Ni3Pd (I4/mmm) / r2SCAN / density: 9.99 g/cm³ / decomposition energy (negative if stable): 48 meV per atom / cohesive energy: 4.47 eV/atom / electronic density of states at the Fermi level N(EF): 1.25 per eV per atom
MgGaAlO4 (Imma) / r2SCAN / density: 4.55 g/cm³ / decomposition energy (negative if stable): 18 meV per atom / cohesive energy: 5.61 eV/atom